First-principles data

We ran GGA-PBEsol on a substitutional tungsten atom (WSi) in diamond cubic silicon (space group Fd-3m, No. 227) (charge state 0, 2 unpaired spins) (remark: from a small supercell, whose images affect the defect strongly) and found that its distance between W and its 4 nearest Si neighbours is 2.42 Å and its W–Si bond-stretching force constant (4 nearest Si neighbours) is 10.6 eV/Å².